When monoclinic ordered Zr₀.₅Hf₀.₅S₁.₇₅Se₀.₂₅ (Cm) is calculated with MACE-MPA-0 (machine-learned potential) (remark: without LO-TO splitting), the highest zone-center phonon frequency is 313 cm⁻¹.